formula  space group  case  functional  remark  result
α-Al2O3  R-3c  Sb on Al's site, in its lowest form at each charge  hybrid DFT (HSE06)  not checked against measurements  relaxation volume in charge state 0 14.2 Å^3; formation energy sensitivity to equibiaxial tensile strain in the (001) plane for the defect with charge 0, ∂E_form/∂ε -484 meV/%; strain derivative of the defect formation energy under uniaxial tension along [100], charge state 0 -170 meV/%
α-cristobalite SiO2(101) slab bearing 4.9 single silanols (≡Si-OH) per square nanometer of surface  -  band of the Si-O stretch of OH bonded to Si (mixed with the motion of the slab's own bonds; one mode per cell) at the reacting site after the step O-HfCl3* + NH3 → O-HfCl2(NH2)* + HCl (earlier: HfCl4 binds at O-H and loses Cl as HCl), 1.6 nm² cell  DFT-PBEsol  not checked against measurements; the product may have lower forms; rough, from few k-points  IIR per cell (in-plane, x + y) 140 km/mol
vacuum-separated ZrO2 (001) slab containing 6 cation planes and constructed from the non-centrosymmetric orthorhombic structure (space group Pca2_1)  -  polar axis c, with 1 × (O replaced by N on the positive face and O replaced by F on the negative face) per 27 Å² cell  LDA on r2SCAN+rVV10 geometries  not checked against measurements; rough, as the bare film leaves this phase  energy change from the bare film (per pair of charges put on the faces, taking up HF and NH3 and giving off H2O, negative if favorable) 1.066 eV
β-Si3N4 (0001) facet functionalized with NH2 at 6.0/nm² and NH at 6.0/nm²  -  Si atom (in C2H7NSi; bonded to H and N, and to 2 N of the surface) of the adsorbed product of the step N-H* + N-SiH(NMe2)2* → (N)2SiH(NMe2)* + HNMe2 (earlier: SiH(NMe2)3 binds at N-H and loses NMe2 as HNMe2), coverage 0.67 per nm²  PBEsol ΔSCF on r2SCAN+rVV10 geometries  not checked against measurements; the product may have lower forms  core-level Si 2p3/2 binding-energy shift (relative to Si bonded to H and 3 N in gaseous SiH(NMe2)3) -1.36 eV
amorphous In-Ga-Zn oxide (In:Ga:Zn = 3:1:2)  -  In atom (with a share of the trapped electrons; neighbours O at 2.11, 2.17 and 2.30 Å; nearest metal In at 2.82 Å; 3.38 Å from the defect) at interstitial H (charge -1; as a hydroxyl; nearest metals Zn at 2.2 Å, In at 2.5 Å, In at 2.7 Å, Ga at 3.3 Å and Ga at 3.3 Å)  r2SCAN ΔSCF  not checked against measurements; a learned potential made the glass; the structure isn't a minimum in HSE06; it may ionize in a larger cell; metals trap two of the electrons, and in HSE06 such forms are almost never as stable as charge +1; includes a lasting rearrangement of the glass; without the cell's charged background, about 0.2 eV higher per unit of positive charge  ΔBE(In 3d) relative to the In mean in the defect-free film 0.01 eV
Ta at the (21-31) twin boundary in hcp Ru  -  one solute atom per 0.93 nm²  DFT (r2SCAN)  this method missed its lab check  lowest segregation energy, referenced to a substitutional site in bulk Ru (negative values favour segregation) -0.58 eV
gas-phase dissociation iBu → Me2C=CH2 + H  -  parent molecule: isobutyl radical  CCSD(T)//ωB97X-D3(BJ)  not checked against measurements  BDE(0 K) 1.26 eV
the aqueous cleavage of the Si-N bond of SiF3-NHSi(OH)3 (a cluster model of silicon nitride) by HF with H3O⁺  -  3 further explicit waters, etchant at 1 mol/L, its parts already together, associative path  PBE0-D3(BJ)/SMD//B3LYP-D4  this method missed its lab check  G(INT3, adduct) − G(separated reactants) at 25 °C -21.3 kJ/mol; ΔG(separated reactants → TS4) at 25 °C (H transfer with Si–N bond breaking) 11.6 kJ/mol; free energy of the product complex with respect to the isolated reactants at 25 °C -48.7 kJ/mol
amorphous 3:1:1 indium-gallium-zinc oxide  -  Zn atom (neighbours O at 1.88, 1.90, 2.05 and 2.07 Å; nearest metal Zn at 2.76 Å), defect-free, quenched sample 2  r2SCAN ΔSCF  not checked against measurements; a learned potential made the glass  ΔBE(Zn 2p) relative to the Zn mean in the defect-free film -0.12 eV
amorphous oxide of In and Ga in the atomic ratio 1:5  -  O atom (neighbours Ga at 1.82 Å (which has 3 O), In at 2.11 Å (5 O), Ga at 2.21 Å (5 O); 2.68 Å from the defect) at an O vacancy (charge +1; the missing O was bonded to 4 Ga; nearest metals Ga at 1.9 Å, Ga at 2.1 Å, Ga at 2.4 Å, Ga at 2.4 Å and Ga at 3.2 Å)  LAK on r2SCAN geometries  not checked against measurements; a learned potential made the glass; this form is never the stable one in HSE06  isotropic component of the ¹⁷O hyperfine tensor -68.4 MHz; ¹⁷O hyperfine coupling Axx (smallest-magnitude principal value) -54.3 MHz; ¹⁷O hyperfine principal value (intermediate in magnitude) -55.0 MHz; ¹⁷O hyperfine tensor eigenvalue of greatest magnitude -96.0 MHz
surface pair a-Si3N4 (NH2 at 4.3 nm⁻², NH at 4.3 nm⁻²) versus a-SiO2 (OH at 4.1 nm⁻²)  -  initial uptake of tricarbonyl(trimethylenemethane)ruthenium after the inhibitor acetylacetone (enol) (100 Pa; a layer with a one-molecule gap in each cell wherever it stays), precursor at 10 Pa  transition-state theory on r2SCAN+rVV10 (no better than guessing on published processes)  this method missed its lab check on sticking probabilities; first steps on ideal surfaces, not a film's selectivity; one patch of a glass that a learned potential made; the limits are for a further step that takes 1 s or no time; the reference surface relaxed to a lower form; the slab has a lower form; this approach missed its lab check on selectivity  lower limit of the base-10 logarithm of the rate of uptake on Si3N4 relative to that on SiO2 at 150 °C -6.2; lower limit of the base-10 logarithm of the rate of uptake on Si3N4 relative to that on SiO2 at 250 °C -6.6; lower limit of the base-10 logarithm of the rate of uptake on Si3N4 relative to that on SiO2 at 350 °C -5.3; log10 of the Si3N4/SiO2 uptake rate ratio, upper limit, at 150 °C -2.2; log10 of the Si3N4/SiO2 uptake rate ratio, upper limit, at 250 °C 0.0; log10 of the Si3N4/SiO2 uptake rate ratio, upper limit, at 350 °C 2.2
amorphous In-Ga-Zn oxide (In:Ga:Zn = 1:3:6)  -  Ga atom (neighbours O at 1.83, 1.86, 1.88 and 1.90 Å; nearest metal Zn at 2.94 Å; 4.5 Å from the defect) at an O vacancy (charge +1; the missing O was bonded to 4 Zn; nearest metals Zn at 1.9 Å, Zn at 2.0 Å, Zn at 2.8 Å, Zn at 2.9 Å and Zn at 3.2 Å)  HSE06 on r2SCAN geometries  a learned potential made the glass; this form is never the stable one in HSE06  l = 0 component of the spin population in the atom's PAW augmentation sphere 0.002 electrons; atomic p spin population (PAW sphere) 0.001 electrons; d spin density integrated over the atom's PAW sphere 0.001 electrons
interstitial O2 in amorphous InGaZnO_x (In:Ga:Zn = 1:2:1)  -  at a site beside a void where it rests at charge 0 as a triplet O2 molecule, with O bonded to Zn at 2.37 Å, and O bonded to no metal  DFT (r2SCAN)  a learned potential made the glass; not checked against measurements, and a related check on crystals missed; one site in one model; includes a lasting rearrangement of the glass  effective correlation energy U_eff 0.26 eV
CH3C(CH)OH(a) → CH3C(CH)O(a) + H(a) on the Mo(110) facet  -  -  optB88-vdW//rev-vdW-DF2  the same calculation in rev-vdW-DF2 missed its lab check  intrinsic activation energy of the surface step, from the adsorbed reactant 0.51 eV
the Si vacancy on Si-terminated C54 TiSi2(111)  -  ideal cut, with a the shortest axis and c the longest  PBEsol + transition-state theory with r2SCAN vibrations  the same calculation in r2SCAN missed its lab check on pure metals' adatoms; another, rearranged cut of this plane is lower; the path runs obliquely to this direction  log10 of the defect diffusivity along [-110] in cm²/s at 300 °C -14.3; log10 of the mass-transfer surface diffusivity δs·Ds in cm^3/s along [-110] at 100 °C, stoichiometric composition -36.3; log10 of the mass-transfer surface diffusivity δs·Ds in cm^3/s along [-110] at 300 °C, stoichiometric composition -27.6; log10 of the mass-transfer surface diffusivity δs·Ds in cm^3/s along [-110] at 400 °C, stoichiometric composition -25.2
gas-phase AsH homolysis to As and H  -  -  ωB97M-V//ωB97X-D3(BJ)  not checked against measurements  BDE(0 K) 2.78 eV
Ti-doped antipolar orthorhombic Pbca Hf0.5Zr0.5O2 with 6.25% of the cation sites occupied by Ti  -  clamped to the polar phase's (001) plane at 0% biaxial strain, in its own lowest orientation, one quasi-random Hf15Zr15Ti2O64 cell  r2SCAN+rVV10  not checked against measurements  shortest pseudocubic lattice parameter 4.994 Å; median of the three pseudocubic lattice parameters 5.019 Å; longest pseudocubic lattice parameter 5.243 Å
gas-phase reaction Ru(C6H6)(dmbd) → Ru(C6H6) + dmbd  -  dmbd: 2,3-dimethylbutadiene  a collision-limit estimate on CCSD(T)//PBE0-D3(BJ)  not checked against measurements  upper bound on log10(k∞/s⁻¹) at 200 °C -21.6; upper bound on log10(k∞/s⁻¹) at 300 °C -14.3; upper bound on log10(k∞/s⁻¹) at 400 °C -9.3
amorphous In-Zn oxide (In:Zn = 2:1)  -  Zn atom (bonded to 5 O at 1.96 to 2.35 Å), defect-free, quenched sample 2  r2SCAN with semicore states  such values missed their lab check; a learned potential made the glass  ⁶⁷Zn C_Q 13.0 MHz
isomerization of cyclic CCCH2CCCHCHCH(ads) to CH2CCCHCHCHCC(ads) over Al/Ir-terminated IrAl (110)  -  -  harmonic transition-state theory on rev-vdW-DF2  this method missed its lab check on barriers; the barrier may be too low, as DFT didn't follow the whole path  base-10 logarithm of the forward reaction rate constant in s⁻¹ at 200 °C 2.5; base-10 logarithm of the forward reaction rate constant in s⁻¹ at 300 °C 4.4; base-10 logarithm of the forward reaction rate constant in s⁻¹ at 400 °C 5.8; log10 kb(300 °C) in s⁻¹, backward reaction 4.8
MoS2 nanosheet one layer thick, carrying 5.7 H adatoms per square nanometre  -  1.40 nm² cell  r2SCAN+rVV10  this coverage is unstable against its neighbours, or a lower structure was missed  shift of the vacuum level from the unmodified surface, relative to the potential deep in the slab -0.42 eV
Zr  P63/mmc  Si migration by the interstitial mechanism  PBEsol on r2SCAN geometries  the same calculation in r2SCAN missed its lab check  height of the highest saddle point above the substitutional configuration of the diffusing atom 1.86 eV
Ga2O3 with an amorphous structure  -  O atom (neighbours Ga at 1.80 Å (which has 4 O), Ga at 1.82 Å (4 O), Ga at 2.34 Å (4 O); 3.01 Å from the defect) at an O vacancy (charge 0; the missing O was bonded to 3 Ga; nearest metals Ga at 1.1 Å, Ga at 1.7 Å, Ga at 2.6 Å, Ga at 3.1 Å and Ga at 3.5 Å)  r2SCAN with a full core hole  such values missed their lab check; a learned potential made the glass  O K-edge XANES onset shift (same atom, with defect minus without) -0.78 eV; defect-induced shift of the same atom's O K-edge absorption centroid -0.32 eV
amorphous 4:2:3 indium-gallium-zinc oxide  -  O atom (neighbours Zn at 2.00 Å (which has 5 O), In at 2.10 Å (4 O), In at 2.30 Å (5 O), In at 2.31 Å (5 O); 2.6 Å from the defect) at an O vacancy (charge 0; the missing O was bonded to 1 In, 1 Ga and 1 Zn; nearest metals Ga at 1.6 Å, Zn at 1.7 Å, In at 2.3 Å, In at 3.0 Å and Zn at 3.1 Å)  DFT (r2SCAN)  such values missed their lab check; a learned potential made the glass  C_Q (e²qQ/h) of ¹⁷O -3.29 MHz; quadrupolar asymmetry parameter ηQ 0.33